DFT results

At the PBE0 level, Rb2I2Cl11F in P1 (close pair) (remark: doubtful: it includes the strain energy of another functional's geometry) shows an interaction energy of the pair (negative for attraction) of -0.040 eV. At the rev-vdW-DF2 level, a neutral Ba vacancy defect ($\mathrm{Vac_{Ba}}$) in tetragonal Ba2 F2 Ge1 Te2 in P-4m2, no. 115 (28-atom cell, from the pure elements) (remark: doubtful: it includes the strain energy of another functional's geometry) shows a formation energy of 5.1 eV. According to PET-OMAD-S (machine-learned potential), an orthorhombic Au6 Mg1 Pd1(110) slab in Fmmm, no. 69 (11.7 Å film) has a surface energy of 1.0 J/m². At the PBEsol level, a neutral Al vacancy defect ($\mathrm{Vac_{Al}}$) (site 3 of 3) in tetragonal Al4 La2 Pt3 Sn1 in P-4m2, no. 115 (30-atom cell) shows a density of states within about 0.4 eV of the Fermi level of 0.642 states/eV per atom.